First-principles data

At the r²SCAN+rVV10 level, Ca/Zr co-doped rocksalt AlN with 8.33% Ca and 8.33% Zr on the cation sites (fully relaxed, single Al₄₀Ca₄Zr₄N₄₈ SQS) (remark: this method missed its lab check) shows an energy relative to the wurtzite phase of 282.6 meV per formula unit. At the RPBE//rev-vdW-DF2 level, CH₂CHCCH(ads) → CH₂CHCC(ads) + H(ads) on IrAl(110) with mixed Al/Ir termination (remark: not checked against measurements) shows a reaction energy with each species adsorbed separately of 0.61 eV. At the DFT-PBEsol level, Y-doped monoclinic HfO₂ (P21/c) with Y on 6.25% of cation sites and charge-compensating vacancies on 1.56% of O sites (epitaxially strained to the (001) plane of the polar phase at +2% biaxial strain, in its own lowest-energy orientation, single Hf₃₀Y₂O₆₃ SQS) (remark: not checked against measurements) shows a minimum pseudocubic lattice parameter of 5.134 Å, a pseudocubic lattice parameter bpc, with apc ≤ bpc ≤ cpc of 5.136 Å and a longest pseudocubic lattice parameter of 5.346 Å. According to DFT-r2SCAN, N-site Ge at the (111) ISF in BN [F4̄3m] (charge state -1) has a germanium Bader net charge at the nearest site to the fault plane of 0.36 e, a nearest-neighbor distance of Ge on the site nearest the fault plane of 1.813 Å, a net atomic charge of Ge from Bader analysis, far from the fault of 0.37 e and a Ge nearest-neighbour distance far from the fault plane of 1.807 Å. At the ωB97M-V//PBE0-D3(BJ) level, gaseous Ni(tmeda)Cl2 (tmeda: tetramethylethylenediamine) shows a 2S+1 of the ground state of 3. According to r²SCAN+rVV10, one triplet O2 molecule in hydrogen-free a-SiOC containing 9 at.% carbon (Si₄₂C₁₀O₆₄ cell) (remark: not checked against measurements; the glass is a bond-switching model; the search can miss sites where the gas takes an electron or reacts) has a median over 5 cells of the minimum solution energy (relative to the free gas, negative if bound) of -0.30 eV and a ZPE-corrected solution energy at the most stable site (relative to the free gas, negative if bound, median of 5 cells) of -0.28 eV. At the r²SCAN molecular dynamics level, the recoil ejection of S from the surface of bare zinc-blende ZnS(110) (7.819 eV S recoil perpendicular to and away from the surface, site 0.01 Å below the outermost atom, 3 S–Zn surface bonds, cell area 1.22 nm², 0 K, one run) shows an instantaneous Ek of S in the surface-normal direction at 7.97 fs of 7.03 eV, an instantaneous Ek of S in the surface-normal direction at 16.72 fs of 5.28 eV, an instantaneous Ek of S in the surface-normal direction at 25.25 fs of 3.64 eV, an instantaneous Ek of S in the surface-normal direction at 38.03 fs of 2.07 eV, an instantaneous Ek of S in the surface-normal direction at 54.18 fs of 1.27 eV and an instantaneous Ek of S in the surface-normal direction at 77.17 fs of 0.68 eV. According to ωB97X-D3(BJ), gaseous TiF(OH)2⁺ (singlet, cation of: fluorodihydroxotitanium) has a Hirshfeld charge on Ti of 1.14 e, a Hirshfeld charge on F of -0.15 e and a charge on each hydroxyl ligand (Hirshfeld) of 0.00 e. According to RPBE ΔSCF on r²SCAN+rVV10 geometries, a surface Mo atom (bonded to 10 Mo, and to Cl of the adsorbate; level with the adsorbate-free surface's top heavy atom; one of 7 alike) beside reacted Si2Cl6 (split into 2 × ClSi (on Mo) and 4 × Cl (on Mo)) on adsorbate-free Mo (110) facet (coverage = 0.89/nm2) (remark: its lab check passed, but had no case like this; other products may be lower) has a Mo 3d5/2 binding energy (referenced to the Fermi level, calibrated to one measured line) of 227.72 eV and a binding energy offset of the molybdenum 3d5/2 photoemission peak from the substrate's own peak of -0.18 eV. At the HSE06 on r²SCAN+rVV10 geometries level, polar orthorhombic Pca2₁ HfO₂ with La on an Hf site paired with a vacant O site at the 180° domain wall on (110) (with the tetragonal pattern reversed and the polar layers in register, charge +1, defect at (0, 0, 0) and (0.25, -0.25, 0.25) of the non-polar parent's cell, 3-fold O site, one defect per 73 Å² of wall, wall moving with oxygen crossing the cation plane) (remark: not checked against measurements; the wall slides freely from some places; depends on the cell's width; uncorrected for its images' field, which can attract the wall) shows an Ea for domain-wall motion past the defect (overall, easy direction) of 1.518 eV and an overall barrier to wall passage through the defect, higher-barrier direction of 1.519 eV. At the ωB97M-V/SMD//B3LYP-D4 with 12 explicit outer waters level, the aqueous-phase complex formation equilibrium [Fe(H₂O)₆]³⁺ + C₇H₅N₂⁻ ⇄ [Fe(C₇H₆N₂)(OH)(H₂O)₄]²⁺ + H₂O (ligand, in any protonation state: benzimidazole) (remark: this method missed its lab check; the method's mean absolute error on like measurements is 1.8 log units) shows a log10 K_assoc at T = 25 °C of 14.2 and a standard-state reaction Gibbs free energy (25 °C) of -81.3 kJ mol⁻¹. According to rev-vdW-DF2, the SiFI* ⟶ SiI* + F* dissociation on the mixed Ru/Si-terminated (110) facet of RuSi (CsCl type) (remark: not checked against measurements) has a reaction energy with each species adsorbed separately of 0.64 eV.